First-principles data

CaS2 [Immm] by MACE-MPA-0 (machine-learned potential) (remark: without LO-TO splitting) -> maximum zone-center phonon frequency (no LO-TO splitting) 445 cm-1
Zr2CoIr3In2 [C222, orthorhombic], under biaxial strain of +2% in the (010) plane by GGA-PBEsol (remark: without LO-TO splitting) -> maximum zone-center phonon frequency (no LO-TO splitting) 241 cm-1
ScPt2Zn3 [P6/mmm, hexagonal], under biaxial strain of +1% in the (0001) plane by GGA-PBEsol (remark: without LO-TO splitting) -> maximum zone-center phonon frequency (no LO-TO splitting) 286 cm-1
ZnWN2 [P63mc, hexagonal] by PET-OMat-S (machine-learned potential) (remark: without LO-TO splitting) -> maximum zone-center phonon frequency (no LO-TO splitting) 856 cm-1
Mo2W2Se7S [Cm, monoclinic], uniaxially strained by -1% along [001] by rVV10 (remark: without LO-TO splitting) -> maximum zone-center phonon frequency (no LO-TO splitting) 386 cm-1
In4Al3As2Sb5 [R3m, rhombohedral], uniaxially strained by +3% along [0001] by GGA-PBEsol (remark: without LO-TO splitting) -> maximum zone-center phonon frequency (no LO-TO splitting) 331 cm-1
La3ZnCd2 [P4/mmm, tetragonal] by HSE (remark: without LO-TO splitting) -> maximum zone-center phonon frequency (no LO-TO splitting) 113 cm-1
Ta6CN5 [P-6m2, hexagonal] by GGA-PBEsol (remark: without LO-TO splitting) -> maximum zone-center phonon frequency (no LO-TO splitting) 693 cm-1
MgGeN2 [P63/mmc, hexagonal], same cell size and shape as FeGeN2 by HSE (remark: without LO-TO splitting) -> maximum zone-center phonon frequency (no LO-TO splitting) 1074 cm-1
Sc2SbTe [R-3m, rhombohedral], same cell size and shape as Sc2SbSe by GGA-PBEsol (remark: without LO-TO splitting) -> maximum zone-center phonon frequency (no LO-TO splitting) 271 cm-1
MgMo2O4 [Fd-3m, cubic], under an applied pressure of 3 GPa by HSE (remark: without LO-TO splitting) -> maximum zone-center phonon frequency (no LO-TO splitting) 781 cm-1
BSi2As [I-42d] by optB86b-vdW (remark: without LO-TO splitting) -> maximum zone-center phonon frequency (no LO-TO splitting) 730 cm-1
LaNi2In [R-3m] by HSE (remark: without LO-TO splitting) -> maximum zone-center phonon frequency (no LO-TO splitting) 206 cm-1
LiLu2NbO6 [R3, rhombohedral] by GGA-PBEsol (remark: without LO-TO splitting) -> maximum zone-center phonon frequency (no LO-TO splitting) 710 cm-1
Ca2MgB2O6 [C2/m, monoclinic] by PET-OMat-S (machine-learned potential) (remark: without LO-TO splitting) -> maximum zone-center phonon frequency (no LO-TO splitting) 1268 cm-1
ordered Mg0.25Hg0.75S [P3m1, trigonal] by DFT-LDA (remark: without LO-TO splitting) -> maximum zone-center phonon frequency (no LO-TO splitting) 348 cm-1